YNiAl₃ in Pnma was studied in PBEsol+DMFT, where its highest long-lived on-site d-electron moment in the paramagnetic (PM) phase equals 0.026 μB, its max. instantaneous d moment equals 0.954 μB and its ratio of the quasiparticle effective mass to the band mass equals 1.041.